Simulation summary

Formula	Space group	System	Method	Remark	Formation energy E_f [eV]
monoclinic HfO₂	P2₁/c, #14	V_Hf⁰, 24-atom host supercell, Hf-rich regime	r2SCAN+D3(BJ)	doubtful: it includes the strain energy of another functional's geometry	17.71
In₂SeS	-	S_Se⁰ in a sheet, 36 atoms per supercell, pure elements as reference	MACE-MPA-0 (machine-learned potential)	-	-0.07
WMo3Te8	Imm2	neutral Te vacancy (site 3 of 4), 24-atom cell, from the pure elements	r2SCAN+rVV10	-	3.06
GeSb₂Te₄	R3m, #160	V_Sb⁰ (site 2 of 2), 28 atoms per supercell, pure elements as reference	r2SCAN+rVV10	-	0.78
WMoSe2Te2	P3m1	neutral Te-on-Se antisite (next to 3 Mo), 24-atom cell, from the pure elements	DFT-LDA	doubtful: it includes the strain energy of another functional's geometry	0.63
GeSi5N8	I-4	neutral Si vacancy (site 1 of 2), 28-atom cell, from the pure elements	MACE-MPA-0 (machine-learned potential)	-	9.44
Al3As2Sb	Cm	neutral As vacancy, 30-atom cell, from the pure elements	GGA-PBEsol	doubtful: it includes the strain energy of another functional's geometry	4.01
SnGeHf₂O₈	Cmm2, #35	V_Hf⁰ (site 2 of 2), 24 atoms per supercell, pure elements as reference	GGA-PBE	doubtful	16.03
Ti8N5	P-4m2	neutral N vacancy (site 3 of 4), 26-atom cell, Ti-rich	r²SCAN	-	0.22
SnSiO₄	Cmmm, #65	Sn_Si⁰, 24 atoms per supercell, pure elements as reference	GGA-PBE	-	3.42
GeSi4	Cm	neutral Si vacancy (site 7 of 8), 30-atom cell, Si-rich	MS2	doubtful: it includes the strain energy of another functional's geometry	4.59
WMoS₄	P-3m1, #164	S_W⁰, 48 atoms per supercell, pure elements as reference	r2SCAN+D3(BJ)	-	6.14